Calculated properties

| Formula | System | Theory | Remark | Segregation energy from the film's middle (negative if favorable) [eV per Zn] |
|---|---|---|---|---|
| anatase TiO₂ (101) (bulk I41/amd, free-standing slab, 6 cation layers) | 2×1 cell, bare, 1 Zn and 1 V_O per 39 Å² cell with Zn substituted for Ti, dopants in the outermost cation layer | PBEsol on r2SCAN+rVV10 geometries | the same calculation in r2SCAN+rVV10 missed its lab check | -0.988 |